| compound | symmetry | method | shear modulus [GPa] | Young's modulus [GPa] |
|---|---|---|---|---|
| Ac2GaN3 | Cmc21 | r²SCAN+rVV10 | 47 | 123 |
| Zn₁₀Sn₃O₁₃ | P3̄m1 | r2SCAN | 26 | 69 |
| Sr₂Cd₂As₃ | C2/m | r²SCAN+rVV10 | 32 | 81 |
| ZrNi₄As₂ | P4₂/mnm | LDA | 79 | 210 |